DFT results

* trigonal RuCu2Al6 in P-3m1: WC electronic density of states near the Fermi level (within about 0.4 eV) 0.389 states/eV per atom
* monoclinic Sc2Nb3C4 in C2/m: HSE06 electronic density of states near the Fermi level (within about 0.4 eV) 0.262 states/eV per atom
* cubic ZrRuCoGa in F-43m, Mn_Co defect, Mn doping level: 25%: HSE03 electronic density of states near the Fermi level (within about 0.4 eV) 0.275 states/eV per atom, spin polarisation in the vicinity of the Fermi level 43.69 %, total spin magnetic moment of the cell 4.058 Bohr magnetons, maximum spin magnetic moment on a single atom 3.907 Bohr magnetons
* hexagonal NbCuSe2 in P6_3mc, Cu_i^{0} defect, 32-site supercell: rVV10 electronic density of states near the Fermi level (within about 0.4 eV) 0.242 states/eV per atom